Computed values

ordered Ge$_{0.4}$Si$_{0.6}$ (001) surface (C2/c), hydrogen-terminated film, 15.5 Å thick; DFT (PBEsol); valence band maximum below the vacuum level 4.6 eV
Sr$_{2}$Ta$_{2}$O$_{7}$ (110) surface (C2/m), d$_{slab}$ = 5.6 Å; HSE12s+SOC; valence band maximum below the vacuum level 7.7 eV